Computed values

Crystal & Symmetry & System & Functional & Remark & Largest displacement of a host atom [Å] \\
\hline
tetragonal Ag1 Ru1 Sc1 Y1 & #99 & neutral B in an interstitial position, 32 atoms per supercell & r²SCAN & - & 0.226 \\
monoclinic S4 Se4 Sn3 Ti1 & #6 & neutral S interstitial, 24 atoms per supercell & r2SCAN+D3(BJ) & - & 0.926 \\
trigonal Ba1 Ir1 O6 Sc1 & #149 & neutral Sc interstitial, 27 atoms per supercell & r²SCAN & - & 0.332 \\
Y2Pt4Ge3Si & P-4m2 & neutral H interstitial, 30-atom cell & r²SCAN & - & 0.268 \\
SrPt3P & C2/m & neutral Pt interstitial, 30-atom cell & r²SCAN & doubtful: the result may have an error that comes from the set-up or the analysis & 1.977 \\
trigonal O6 Po1 Pt1 Sr1 & #149 & neutral Ar in an interstitial position, 27 atoms per supercell & r²SCAN & - & 0.327 \\
triclinic Ba8 Pt4 Sr1 & #2 & neutral C in an interstitial position, 26 atoms per supercell & r²SCAN & - & 0.521 \\
trigonal C1 Sn1 & #156 & neutral Sn interstitial, 30 atoms per supercell & r²SCAN & - & 0.928 \\
Ba2InO3Br & P4/nmm & neutral O vacancy (next to 2 In), 28-atom cell & HSE06 & - & 0.325 \\
SnSi5C2Ge4 & P1 & neutral Si vacancy (site 3 of 5), 24-atom cell & r²SCAN & - & 0.347 \\
trigonal Al1 Ga1 In4 N6 & #143 & neutral N interstitial, 36 atoms per supercell & r²SCAN & - & 0.594 \\
trigonal La1 Mg1 Pt1 & #157 & neutral N in an interstitial position, 27 atoms per supercell & r²SCAN & - & 0.262 \\
rhombohedral Br6 Ge2 Pb1 & #166 & neutral Ge antisite on the Pb site, 36 atoms per supercell & r2SCAN+rVV10 & doubtful: the cells may differ in a second way, such as a distortion that only some of them made, so their differences needn't come from the stated change & 0.234 \\
rhombohedral Ag2 Sr1 Zn1 & #166 & neutral C in an interstitial position, 32 atoms per supercell & r²SCAN & - & 0.439 \\
Cd2HgZnTe4 & P-42m & neutral Te interstitial, 32-atom cell & HSE06 & - & 1.438 \\
monoclinic Au2 Ca3 Ga7 & #12 & neutral H in an interstitial position, 36 atoms per supercell & r²SCAN & - & 0.138 \\
tetragonal Co1 Ga10 Ni1 Sc2 & #123 & neutral C in an interstitial position, 28 atoms per supercell & r²SCAN & - & 0.114 \\
trigonal Bi2 K1 Na2 Rb3 & #156 & neutral Li in an interstitial position, 32 atoms per supercell & r²SCAN & - & 1.940 \\
NbCo4Ag & F-43m & neutral H interstitial, 24-atom cell & r²SCAN & - & 0.165 \\
trigonal As2 K3 Na2 Rb1 & #156 & neutral H in an interstitial position, 32 atoms per supercell & r²SCAN & - & 0.456 \\
tetragonal Al4 As1 Sb3 & #121 & neutral As interstitial, 32 atoms per supercell & r²SCAN & - & 1.063 \\
tetragonal Au4 Ba2 Mg1 Si3 & #115 & neutral N in an interstitial position, 40 atoms per supercell & r²SCAN & - & 0.636 \\
tetragonal As2 Ca1 La1 Pd5 & #123 & neutral As interstitial, 36 atoms per supercell & r²SCAN & - & 1.290 \\
hexagonal La1 Sc6 Y1 & #187 & neutral Y interstitial, 24 atoms per supercell & r²SCAN & - & 3.193 \\